First-principles data

Crystal  Symmetry  Theory  Remark  Result
CsF(100) deposited on InGaO$_3$(11$\bar{2}$0)  -  r²SCAN+rVV10  -  work of separation 0.999 J/m²; shortest interfacial contact distance 1.97 angstrom; dipole potential step across the interface -2.68 eV
Fm-3m PbF2(110) on P4mm PbTiO3(100)  -  r²SCAN+rVV10  -  work of separation 1.38 J/m²; shortest interfacial contact distance 1.94 angstrom; dipole potential step across the interface -0.153 eV
Ti(0001) deposited on PbSb$_2$O$_6$(10$\bar{1}$1)  -  r²SCAN+rVV10  this method failed a lab check: work of separation  work of separation 6.00 J/m²
MgTe$_{0.6875}$Se$_{0.3125}$/MgSe heterojunction on GaSb(001)  -  HSE06 with spin–orbit coupling  -  conduction band step from MgTe0.6875Se0.3125 to MgSe -0.319 eV; valence band step from MgSe to MgTe0.6875Se0.3125 0.965 eV; computed band gap E$_g$ of MgTe0.6875Se0.3125 2.72 eV; computed band gap E$_g$ of MgSe 3.36 eV
tetragonal Ga$_3$BAs$_4$  #121  r²SCAN  -  bulk modulus B 85 GPa
SnO$_2$(110) deposited on HgCdO$_2$(100)  -  r²SCAN+rVV10 with HSE06 band edges  -  valence band step from HgCdO$_2$ to SnO$_2$ -1.81 eV; conduction band step from HgCdO$_2$ to SnO$_2$ -0.808 eV
orthorhombic BeGeN$_2$  #33  r²SCAN  -  formation enthalpy -0.75 eV/atom
PtSe$_2$(0001) deposited on AlGaN$_2$(110) [wurtzite (10-10)]  -  r²SCAN+rVV10  -  shortest interfacial contact distance 2.56 angstrom; dipole potential step across the interface -0.0347 eV